DFT results

HSE06 predicts that substitutional tantalum on the aluminum site in 2H-aluminium nitride (charge 0, spin 1, about C3v symmetry, nucleus: N with 3 Al at 1.86 to 1.89 Å and 1 Ta at 2.04 Å, 2.04 Å from the atom with the most spin, mean of 3 alike) has a p-orbital spin population in the atom's PAW sphere of 0.013 electrons.

r²SCAN predicts that the S_Al substitutional defect at the coincidence interface between RuAl(110) and O-terminated SiO2(0001) (α-quartz) (solute replacing the most open Al atom, one per 1.26 nm², 10:6 surface-cell coincidence, 0° rotation, strain on SiO2 1.1% and -1%) (remark: not checked against measurements; an idealized interface, with no sites tried inside the SiO2; the partner has distorted; may not be fully relaxed; the host has moments that may be an artifact; the interface was relaxed in a higher electronic state) has an impurity segregation energy with respect to a substitutional lattice site in bulk RuAl (negative if bound) of -0.67 eV.